DFT results

| formula | space group | system | functional | energy of formation [eV per atom] | lab value |
|---|---|---|---|---|---|
| CdZnSe2 | P-4m2, No. 115 | - | r²SCAN | -0.79 | - |
| AlSbSiO6 | P3 | - | r²SCAN+rVV10 | -2.53 | - |
| Ag3GaI4 | P1, No. 1 | - | r²SCAN+rVV10 | -0.32 | - |
| ZnNi4O5 | C2/m, No. 12 | - | r²SCAN+U | -1.30 | - |
| Zn5N3 | R-3m, No. 166 | - | r²SCAN | 0.01 | - |
| LaRh4Si4 | I4/m | - | r²SCAN | -0.81 | - |
| ZnGa2SiO6 | P2/m, No. 10 | - | r²SCAN | -2.26 | - |
| CrVO5 | P4/n, No. 85 | - | r²SCAN+U | -1.97 | - |
| CoPdZrO6 | P2/c, No. 13 | - | r²SCAN+U | -1.66 | - |
| NbO2 | P2_1/c, No. 14 | - | r²SCAN+rVV10 | -2.84 | NbO2 (I41/a): formation enthalpy = -796.2 kJ/mol (298 K) |
| Ba2TiGe2O8 | P4bm | - | r²SCAN | -2.69 | - |
| ScTiSbO6 | P2_1, No. 4 | - | r²SCAN+rVV10 | -2.87 | - |
| LaZnSiSb | Pmmn, No. 59 | - | r²SCAN+rVV10 | -0.69 | - |
| Co2GaB | P-3m1, No. 164 | - | r²SCAN | -0.01 | - |
| Ti(CO3)2 | P2_1/c, No. 14 | - | r²SCAN+rVV10 | -2.01 | - |
| SrNd2ZnO5 | P4/ncc | no spin | r²SCAN | -3.02 | - |
| Ag5H2F12 | P2_1/c, No. 14 | - | r²SCAN | -1.39 | - |
| SrSn2O5 | Cmcm, No. 63 | - | r²SCAN | -2.15 | - |
| Co3WN5 | P3m1 | no spin | r²SCAN | 0.01 | - |
| Mn8B | Fm-3m | - | r²SCAN | 0.01 | - |
| Ru3Bi5 | R-3m, No. 166 | - | r²SCAN+rVV10 | 0.31 | - |
| La3ScGe3 | Cc | - | r²SCAN | -0.91 | - |
| CrRu4Ga2Al | P4/mmm, No. 123 | - | r²SCAN | -0.37 | - |
| TiVN2 | R-3m, No. 166 | - | r²SCAN | -1.62 | - |
| MnNb6O4 | P4/mmm, No. 123 | - | r²SCAN | -1.56 | - |
| Ti2FeNi3ZnSn | R3m | - | r²SCAN | -0.33 | - |
| YCoGaTe5 | P1 | - | r²SCAN+rVV10 | -0.64 | - |
| KTmAgO2 | P2_1/m, No. 11 | - | r²SCAN | -2.40 | - |
| K4Mg2TiIrO6F6 | I4/mmm, No. 139 | - | r²SCAN+rVV10 | -2.78 | - |
| RuTaO5 | Cc | - | r²SCAN+rVV10 | -2.07 | - |
| S | Pa-3, No. 205 | - | r²SCAN+D4 | 0.06 | S (monoclinic, P21/c): formation enthalpy = 0.297 kJ/mol (298 K, relative to rhombic sulfur) |
| MgVO2 | R-3m, No. 166 | - | HSE | -2.65 | - |